Simulation summary

Formula & Case & Functional & Remark & Isotropic part of the ⁸⁹Y hyperfine tensor [MHz] & Axial component b of the ⁸⁹Y hyperfine tensor (where A∥ = a + 2b) [MHz] \\
\hline
C-type yttrium sesquioxide & defect pair of a substitutional N impurity at the O site and a substitutional Si impurity at the Y site, charge -1, spin 1/2, on the Y site with 6 O at a mean 2.28 Å, about C1 symmetry, nucleus: Y with 6 O at 2.19 to 2.62 Å, with the most spin & hybrid DFT (HSE06) & hardly checked against measurements for such a metal; this charge is never the stable one; the orbital term is left out, and may be large; the isotropic part lacks core polarization & -77.9 & -4.28 \\